Simulation summary

At the DFT-LDA level, NiAs-type TiSb (space group P63/mmc) (remark: without LO-TO splitting) shows a highest optical phonon frequency at Γ of 251 cm^-1. At the PET-OMat-S (machine-learned potential) level, monoclinic Al5Ni3Pt2 (space group P2/m) ([001] axis strained uniaxially by +2.4%) shows an atomic volume of 13 Å^3/atom. According to SevenNet-0 (machine-learned potential), hexagonal NaCs2P (space group P63/mmc) has a bulk modulus of 17 GPa. According to MACE-MPA-0 (machine-learned potential), rhombohedral HfBaS3 (space group R-3) has a bulk modulus of 49 GPa. According to HSE06+D3, monoclinic C4OS5 (space group Pc) (under 4 GPa pressure) has a computed smallest valence-to-conduction band gap at the same k-point of 2.185 eV and a harmonic average of the effective mass of holes over crystal directions of 1.272 m₀. At the GGA-PBEsol level, monoclinic NaO2Br (space group C2/c) (constrained to the NaO2Cl lattice) shows a bulk modulus of 32 GPa. At the HSE level, monoclinic Zr3Sc6SO2 (space group C2/m) (applied [001]–[010] shear of +2.25%) shows a density of states within about 0.4 eV of the Fermi energy of 0.603 states/eV per atom, an elastic strain energy of 1.499 meV atom⁻¹ and a shear stress component of 1.141 GPa. According to PBEsol+DMFT, Sr2PtNiO6 (space group R-3) (-1% biaxial strain in the (11-20) plane) has a largest screened d-shell local moment in the paramagnetic phase of 0.216 Bohr magnetons and a largest instantaneous d-shell magnetic moment of 1.277 Bohr magnetons.